Calculated properties

Calculations on Rb2AgScBr6 (Fm-3m) with r2SCAN yield a volume of 33 Å³/atom.